First-principles data

Formula  Theory  Remark  Valence offset (film less substrate) [eV]  Conduction offset (film less substrate) [eV]  expt.
NaCl-type TbN(100)/cubic Ge(111) heterojunction, fit 3  r2SCAN+rVV10 with HSE06 band edges  4f levels left out  -0.877  -0.819  -
P63/mmc WSe2(0001) on I-42d CuInSe2(101)  r2SCAN+rVV10 with HSE06 band edges  -  0.503  1.18  -
Pnma CaTiO3(100) on F-43m SiC(110)  r2SCAN+rVV10 with HSE06 band edges  -  -2.71  -1.01  -
cubic SrTiO₃(100)/orthorhombic BaZnOS(010) heterojunction  r2SCAN+rVV10 with HSE06 band edges  -  -0.702  -0.744  -
B1 NaH(100)/tetragonal BaS₃(001) heterojunction  r2SCAN+rVV10 with HSE06 band edges  -  1.23  3.67  -
orthorhombic ScAlN₂(100) [wurtzite (11-20)]/monoclinic Ba₂Bi₂O₅(100) heterojunction  r2SCAN+rVV10 with HSE06 band edges  -  -0.555  0.926  -
F-43m CdS(110) on Fd-3m Ge(110)  r2SCAN+rVV10 with HSE06 band edges  -  -1.90  -0.465  the interface of Ge with CdS: valence band offset 1.75 eV (Ge's edge is the higher, Ge overlayer on f substrate, photoemission), conduction band offset 0 eV (in size, amorphous Ge on cleaved CdS, photoemission)
Cmcm La3TaO7(100) on Cmc21 Bi2GeO5(100)  r2SCAN+rVV10 with HSE06 band edges  -  1.01  2.40  -